DFT results

* tetragonal Hg4S2SeTe in I-42m, no. 121: PBEsol lattice constant a 6.108 Å, lattice constant c 12.23 Å
* BaPbF6 in R-3m, O substituting for F, 2.08% O: HSE06 lattice constant a 7.662 Å, lattice constant c 7.666 Å, mean distance from the doped site to its nearest neighbour 2.106 Å, change in volume per atom 0.230 %
* tetragonal MoGeSi in P4/mmm, no. 123, W incorporated on the Mo sublattice (next to 8 Ge and 2 Si), site fraction 1/8: r²SCAN lattice constant a 3.264 Å, lattice constant c 8.006 Å, mean distance from the doped site to its 10 nearest neighbours 2.679 Å, change in volume per atom 0.048 %
* BaAgAlGa2 in C2: r²SCAN lattice constant a 6.292 Å, lattice constant b 11.55 Å, lattice constant c 4.439 Å, density 5.960 g/cm³, mean distance to the nearest neighbour 2.822 Å, mean distance from Ga to its 4 nearest neighbours 2.689 Å
* Hf2PtS4Se2 in P3m1, As substituting for Se (next to 3 Hf), 12.5% As: r²SCAN+D3(BJ) lattice constant a 3.637 Å, lattice constant c 17.25 Å, mean distance from the doped site to its 3 nearest neighbours 2.671 Å, change in volume per atom -0.890 %
* delafossite InAgO2 in R-3m, no. 166, vanadium incorporated on the In sublattice, site fraction 1/7: r²SCAN lattice constant a 3.253 Å, mean distance from the doped site to its 6 nearest neighbours 2.041 Å, change in volume per atom -2.263 %
* monoclinic zirconium tungsten carbide (Zr3W3C5) in Cm, no. 8: r²SCAN lattice constant a 5.525 Å, lattice constant b 9.554 Å, lattice constant c 5.552 Å, β of the conventional cell 109.6 °
* tetragonal strontium tin oxide (Sr2SnO4) in P42/ncm, no. 138, Ir incorporated on the Sr sublattice, site fraction 1/8: PBEsol lattice constant a 5.792 Å, lattice constant c 12.45 Å, mean distance from the doped site to its 7 nearest neighbours 2.661 Å, change in volume per atom 0.832 %
* orthorhombic potassium magnesium silver selenide (KMgAgSe2) in Cmme, no. 67: r²SCAN lattice constant a 6.246 Å, lattice constant b 14.23 Å, lattice constant c 6.241 Å
* monoclinic Rh-Ni-Cu compound RhNiCu2 in C2/m, no. 12: PBEsol lattice constant a 8.497 Å, lattice constant b 2.563 Å, lattice constant c 4.385 Å, density 10.23 g/cm³, mean distance to the nearest neighbour 2.513 Å, β of the conventional cell 101.0 °
* D019 Ir3Mo, Pt incorporated on the Ir sublattice, site fraction 1/18: r²SCAN lattice constant a 5.507 Å, lattice constant c 4.395 Å, mean distance from the doped site to its 12 nearest neighbours 2.747 Å, change in volume per atom 0.302 %
* orthorhombic InAgAu2Y3Mg2 in Amm2, no. 38: r²SCAN lattice constant a 4.148 Å, lattice constant b 13.05 Å, lattice constant c 7.600 Å, density 7.523 g/cm³, mean distance to the nearest neighbour 2.899 Å, shortest distance between two atoms 2.766 Å
* rhombohedral EuOF: PBEsol lattice constant a 3.872 Å, lattice constant c 19.18 Å, density 7.481 g/cm³, mean distance to the nearest neighbour 2.345 Å, shortest distance between two atoms 2.287 Å; vs measured: a = 3.884, c = 19.344 Å (rhombohedral); EuOF (phase not stated): density = 7.37 g/cm³
* trigonal Ga3PAs2 in P3m1, no. 156, Te incorporated on the P sublattice (site 2 of 2), 16.7% Te doping: r²SCAN lattice constant a 4.001 Å, lattice constant c 19.48 Å, mean distance from the doped site to its 4 nearest neighbours 2.697 Å, change in volume per atom 2.837 %
* monoclinic W2NbS5Te in Cm, no. 8, As incorporated on the S sublattice (site 2 of 5), 20% As doping: r²SCAN+D3(BJ) lattice constant a 12.97 Å, lattice constant b 3.225 Å, lattice constant c 10.08 Å, mean distance from the doped site to its 3 nearest neighbours 2.666 Å, change in volume per atom 0.744 %
* triclinic Bi2Te2S in P-1, no. 2, Sn incorporated on the Bi sublattice (3-fold site), site fraction 1/12: PBEsol lattice constant a 4.271 Å, lattice constant b 6.232 Å, lattice constant c 11.99 Å, mean distance from the doped site to its 3 nearest neighbours 2.648 Å, change in volume per atom -0.922 %